First-principles data

At the BLYP level, TiCrTa2O8 [Imm2] shows a net magnetization of 0.3 μB/atom.
According to DFT-PBEsol, a (001)-oriented film of copper (approx. thickness 14 Å, Co instead of the outermost Cu) has a net magnetization of 0.4 μB/atom.
According to DFT-PBE, the NaCrSe2(11-20) surface [#166] (5.7 Å thick film) has a net magnetization of 0.8 μB/atom.
According to RPBE, the (110) surface of Mn2CdSi [P4/mmm] (3.9 Å film) has a net magnetization of 1.6 μB/atom.
At the DFT-PBEsol level, the CoAgIr(100) surface [#44] (5.4 Å thick film) shows a net magnetization of 1.0 μB/atom.
According to DFT-PBEsol, Fe2HfO4 [#227] has a net magnetization of 1.1 μB/atom.
According to DFT (LDA), Pd3Ni [C2/c] has a net magnetization of 0.4 μB/atom.
According to DFT-PBEsol, the Fe3MnPtNi(110) surface [#99] (3.6 Å thick film) has a net magnetization of 2.3 μB/atom.
At the DFT-PBE level, Fe2CoNi [P4/mmm] shows a net magnetization of 2.0 μB/atom.
According to DFT-PBEsol, the Ru2CoNi(110) surface [#47] (8.4 Å thick film) (remark: doubtful) has a net magnetization of 0.3 μB/atom.
At the DFT (r2SCAN) level, the MnFe2Ni3(110) surface [#47] (4.0 Å thick film) shows a net magnetization of 2.0 μB/atom.
According to DFT-PBE, the (110) surface of MoOS [F-43m] (5.9 Å film) (remark: doubtful: the cells may differ in a second way, such as a distortion that only some of them made, so their differences needn't come from the stated change) has a net magnetization of 0.6 μB/atom.
At the LDA (VWN) level, CdI2-type cobalt dioxide (remark: doubtful: the pseudopotential, basis or grid may have caused an error) shows a net magnetization of 0.3 μB/atom.
According to DFT-PBEsol, perovskite potassium nickel trifluoride [#221] has a net magnetization of 0.4 μB/atom.
At the PW91 level, Cu3Au-type Ni3Mn shows a net magnetization of 1.2 μB/atom. In the lab, Ni3Mn (Pm-3m) shows a saturation moment per atom of 1.1 μB (Cu3Au type, 0 K, ordered).
At the DFT (r2SCAN) level, L12 NiPt3 [Pm-3m] shows a net magnetization of 0.4 μB/atom.
At the DFT-PBEsol level, the CoAg2Cu(100) surface [#40] (8.6 Å thick film) shows a net magnetization of 0.4 μB/atom.
According to DFT-PBEsol, the NiFe(001) surface [#51] (12.9 Å thick film) has a net magnetization of 1.6 μB/atom.
At the WC level, Hg2MnReO6 [#225] (remark: not the ground state) shows a net magnetization of 0.4 μB/atom.
At the rev-vdW-DF2 level, an ultrathin sheet of MnNi2Cl6 [#12] (2-layer) shows a net magnetization of 1.0 μB/atom.
At the DFT-PBEsol level, the FeBiI(100) surface [#31] (3.7 Å thick film) shows a net magnetization of 0.7 μB/atom.
At the DFT-PBE level, NiO [Fm-3m] shows a net magnetization of 0.9 μB/atom.
According to RPBE, the Heusler MnAu2Al(110) surface (6.8 Å thick film) has a net magnetization of 1.1 μB/atom.
According to DFT-PBEsol, La2NiO4 [#69] has a net magnetization of 0.1 μB/atom.